First-principles data

With HSE06 on r²SCAN+rVV10 geometries, we obtain for cubic rocksalt (B1) AlN doped with hafnium on 6.25% of the cation sites, charge-balanced by vacancies on 2.08% of the cation sites (stress-free, one quasi-random Al44Hf3N48 cell) (remark: this method missed its lab check) a theoretical band gap (counting any defect levels) of 3.69 eV. Calculations on pyridine adsorbed on bare W(110) (coverage 0.88 per nm², intact) with r²SCAN+rVV10 yield a distortion energy of the surface on adsorption of 0.31 eV, an adsorbate strain energy (distortion/interaction analysis) of 1.78 eV, an interaction energy of the strained adsorbate and surface in the distortion/interaction analysis of -5.43 eV and a nonlocal vdW term of the adsorption energy of -0.67 eV.